Calculated properties

According to DD-RSH-CAM, interstitial Mg in Zn4SeS3 (P-43m) (an ordered alloy) (remark: the guest may have taken a host atom's site) has a distance from the Mg atom to its nearest neighbour, S (charge 0) of 2.39 Å.